Computed values

Compound	Symmetry	Case	Method	Remark	Result
K2ZnGe2O6	C2221	-	DFT (r2SCAN)	-	rms displacement along one axis at 298 K (K) 0.154 Å; rms displacement along one axis at 298 K (Zn) 0.098 Å; rms displacement along one axis at 298 K (Ge) 0.092 Å; rms displacement along one axis at 298 K (O) 0.125 Å
Cs2LiNpCl6	Fm-3m	-	r²SCAN+rVV10	-	magnetisation 0.16 T
OsB2	P63/mmc	189Os Mössbauer parameters	DFT (r2SCAN)	-	quadrupole coupling (Os) -16.21 mm/s; field gradient Vzz (Os) -22.8 ×10²¹ V/m²; field gradient's asymmetry (Os) 0.00
LiLa4AuO8	Cmmm	197Au Mössbauer spectrum	DFT (r2SCAN)	-	quadrupole splitting (Au) 2.51 mm/s; field gradient Vzz (Au) 23.7 ×10²¹ V/m²; field gradient's asymmetry (Au) 0.00
CaMn2C2	Fddd	-	r²SCAN + SOC	-	magnetic anisotropy constant 0.28 MJ/m³; magnetic anisotropy energy 0.053 meV per magnetic atom
Na6Au2Ga	R-3m	-	DFT (r2SCAN)	-	field gradient Vzz (Au) -4.44 ×10²¹ V/m²; field gradient's asymmetry (Au) 0.00; quadrupole coupling size (Au) 58.7 MHz; highest NQR line (Au) 29.4 MHz
BaIrZn2Ge	P4/mmm	-	DFT (r2SCAN)	-	field gradient Vzz (Ir) 4.90 ×10²¹ V/m²; field gradient's asymmetry (Ir) 0.00
Si2ON2	Cmc21	H(O)	r²SCAN with HSE06 band edges	further charges may be stable	transition level above valence band (+1/-1) 3.78 eV; transition level below conduction band (+1/-1) 2.83 eV
Hf3ZrO8	P1	Fe on Hf's site, site 1a at 0.53 0.5 0.94, in the growth that favours it most	r²SCAN with HSE06 band edges	-	formation energy with Fermi level at valence band top (charge -4) 17.75 eV
GaAs	-	(Si(As) + Zn(Ga)) complex	DFT (r2SCAN)	-	transition level above valence band (0/-1) 0.06 eV; transition level above valence band (-1/-2) 0.40 eV
MgMn2AuN	P4/mmm	197Au Mössbauer parameters	DFT (r2SCAN)	-	quadrupole splitting (Au) -1.02 mm/s; field gradient Vzz (Au) -9.58 ×10²¹ V/m²; field gradient's asymmetry (Au) 0.00
Na3Sc2IrO6	C2/m	193Ir Mössbauer parameters	DFT (r2SCAN)	-	quadrupole splitting (Ir) -0.92 mm/s; field gradient Vzz (Ir) -5.96 ×10²¹ V/m²; field gradient's asymmetry (Ir) 0.04
SrGaOsO5	C2/c	189Os Mössbauer spectrum	DFT (r2SCAN)	-	quadrupole coupling (Os) -8.54 mm/s; field gradient Vzz (Os) -12.0 ×10²¹ V/m²; field gradient's asymmetry (Os) 0.39
CuAsO4	C2/m	interstitial Cu	r²SCAN+rVV10 with HSE06 band edges	further charges may be stable	transition level above valence band (+3/+2) 0.13 eV
tetragonal zinc tin phosphide (100) with a tetragonal Ga2AsP(001) [zincblende (100)] overlayer, coincidence cell 4	-	-	r²SCAN+rVV10	not checked against measurements	valence offset (film less substrate) 0.05 eV; conduction offset (film less substrate) 0.15 eV
MgCd7O8	P3m1	-	HSE06 + SOC	-	undoped Seebeck coefficient (a, 900 K) -640 μV/K; undoped Seebeck coefficient (c, 900 K) -712 μV/K
CsPuAu2Sb2	P-3m1	-	r²SCAN+rVV10	-	states at the Fermi level per eV per atom of its element (Pu 6d) 0.055; states at the Fermi level per eV per atom of its element (Pu 5f) 0.29; states at the Fermi level per eV per atom of its element (Au 5d) 0.008; states at the Fermi level per eV per atom of its element (Sb 5s) 0.001; states at the Fermi level per eV per atom of its element (Sb 5p) 0.026
Mo2Fe3Ni	P63/mmc	-	r²SCAN + SOC	-	orbital moments (spins along c, Mo) -0.007 μB; orbital moments (spins along c, Fe) 0.058 μB; orbital moments (spins along a, Fe) 0.054 μB
cubic silicon(110)/tetragonal copper aluminum disulfide (110) interface, coincidence cell 2	-	-	r²SCAN+rVV10	-	interface dipole 0.29 eV
Zr2MnIr3Si4	P-4m2	-	DFT (r2SCAN)	-	quadrupole coupling size (Mn) 1.82 MHz; highest NQR line (Mn) 0.545 MHz
Cr3RhAs4	P2/m	-	r²SCAN + SOC	-	magnetic anisotropy constant 0.10 MJ/m³; magnetic anisotropy energy 0.028 meV per magnetic atom; magnetic anisotropy field 0.85 T; magnetic hardness parameter 1.18; bound on the energy product 18 kJ/m³
SrPtGaAl2	I4mm	-	DFT (r2SCAN)	-	field gradient Vzz (Pt) -5.44 ×10²¹ V/m²; field gradient's asymmetry (Pt) 0.00
monoclinic niobium triselenide (001)/monoclinic lutetium niobate (010) interface	-	-	r²SCAN+rVV10	this method failed a lab check: work of separation	work of separation 0.26 J/m²
CaB4O6F2	P-1	T = 300 K	DFT (r2SCAN)	-	frequency below which heat is carried (50%) 93 cm-1
LaIrAl11	C2/m	193Ir Mössbauer parameters	DFT (r2SCAN)	-	quadrupole splitting (Ir) 0.46 mm/s; field gradient Vzz (Ir) 2.86 ×10²¹ V/m²; field gradient's asymmetry (Ir) 0.47
MnNi14Ge	P4/mmm	-	r²SCAN + SOC	-	magnetic anisotropy constant -0.18 MJ/m³; magnetic anisotropy energy -0.013 meV per magnetic atom
Ba2Cu2USe5	C2/m	-	r²SCAN+rVV10 and PBEsol+U	-	ionic permittivity 6.52
C12H16CaK2N12O16	C2/m	Si on N's site, site 8j at 0.1 0.27 0.59	r²SCAN+rVV10 with HSE06 band edges	further charges may be stable	transition level above valence band (+3/+1) 1.74 eV; transition level below conduction band (+3/+1) 4.46 eV
Fe4Pd3Pt2	C2/m	-	DFT (r2SCAN)	-	field gradient Vzz (Pt) 5.19 ×10²¹ V/m²; field gradient's asymmetry (Pt) 0.51
Cr2Co5Ir	Amm2	193Ir Mössbauer parameters	DFT (r2SCAN)	-	quadrupole splitting (Ir) 1.81 mm/s; field gradient Vzz (Ir) 11.7 ×10²¹ V/m²; field gradient's asymmetry (Ir) 0.11
trigonal SrMg2N2(10-11)/silica(110) (I-42d) interface	-	-	r²SCAN+rVV10	-	work of separation 1.31 J/m²; interface dipole -2.27 eV
MgV2O2F6	C2	-	r²SCAN+U shifted to the HSE06 gap	-	onset of direct absorption at 10 per μm 3.77 eV